First-principles data

## BaSrBi6 in Cm, monoclinic
r2SCAN+rVV10 results
density: 8.52 g/cm³
energy above competing phases: 33 meV/atom
cohesive energy: 2.96 eV/atom
states at Fermi level: 0.23 per eV per atom

## Na2Sr4(O2)5 in P21/c
HSE06 results
computed least direct gap: 4.74 eV
computed band gap with spin-orbit coupling: 4.73 eV

## Ba26EuGe12O3 in I4/m, tetragonal
r²SCAN results
remark: the magnetic order is undecided
largest atomic moment: 6.70 μB
magnetisation: 0.05 T
lead of parallel spins over the best other order: 0.0 meV per magnetic atom

## Sr2Si3O8 in P21/c, monoclinic
DD-r2SCANH with spin-orbit coupling results
computed band gap: 8.45 eV

## Fe3Pd in Fm-3m, cubic
r²SCAN results
formation energy: 0.01 eV/atom

## NaCu2SbS4(112) slab in I-4, tetragonal
r2SCAN+rVV10 results
remark: may be polar
surface energy: 0.46 J/m2

## CaScHf3N5 in C2/m, monoclinic
GGA-PBEsol results
formation energy: -1.87 eV/atom

## ScGeH3CO3 in R-3, rhombohedral
r2SCAN+D4 results
formation energy: -1.61 eV/atom

## BaCu2GeSe2S2 in P3121
HSE06 results
magnetic moment: 0.00 μB/atom

## Ge4Te3Se4 in P-1, triclinic
r2SCAN+rVV10 results
bulk modulus: 21 GPa

## CaAgReO5 in P4/nmm
r²SCAN results
mean surface energy of the equilibrium shape: 0.33 J/m²
share of the equilibrium shape on its main form of face: 63 %
flatness of the equilibrium shape: 2.07
elongation of the equilibrium shape: 1
sphericity of the equilibrium shape: 0.83
formation energy of a 5 nm particle: -1.856 eV per atom

## Al5Sb3Te3(210) slab in I212121, orthorhombic
r2SCAN+rVV10 results
surface energy: 0.62 J/m2

## Li2TaVO6 in R3, rhombohedral
r2SCAN+rVV10 results
formation energy: -2.75 eV/atom

## Sr4LaThW4N12 in Cmmm, orthorhombic
r²SCAN results
volume: 14.7 Å³/atom

## Ni2SiO4 in Pnma, (010) surface
RPBE results
adsorption energy of H by RPBE: -0.21 eV

## SrAgTe2 in P4/nmm, tetragonal
r²SCAN results
density: 6.33 g/cm³
energy above competing phases: 68 meV/atom
cohesive energy: 3.29 eV/atom
states at Fermi level: 0.11 per eV per atom

## W2NiRu(010) slab in Cmcm, orthorhombic, treated as non-magnetic
r²SCAN results
surface energy: 2.49 J/m2

## alpha-GaO(OH) in Pnma
r2SCAN+rVV10 results
shear modulus: 85 GPa
Young's modulus: 214 GPa

## Sc6Os6Ga16Sn in Fm-3m, cubic
r²SCAN results
magnetic moment: 0.00 μB/atom

## TlAcS2 in R-3m, (0001) surface
r2SCAN+rVV10 results
remark: may be polar
surface energy: 0.83 J/m2

## Ca2Cu2Ga in Immm, orthorhombic
GGA-PBEsol results
density: 4.60 g/cm³
states at Fermi level: 0.47 per eV per atom

## Mg2InN in P63/mmc
RPA on RPBE's orbitals, for r2SCAN+rVV10's lowest face results
surface energy by the RPA: 0.79 J/m²

## Ag2ZnGeSe4 in I-42m
r2SCAN+rVV10 results
bulk modulus: 59 GPa

## lanthanum trialuminide(20-21) slab in P63/mmc, hexagonal
r²SCAN results
remark: perhaps lowered by a distortion
surface energy: 1.06 J/m2